trigonal ferric arsenate (space group P3121) by r2SCAN+U → density 3.66 g/cm³, energy above competing phases 27 meV/atom [experiment: FeAsO4 (monoclinic, P21/c): density 4.32 g/cm³ (single crystal, specific gravity)]
monoclinic MgAu2P2S6 (space group C2) by r2SCANh → calculated band gap 2.6 eV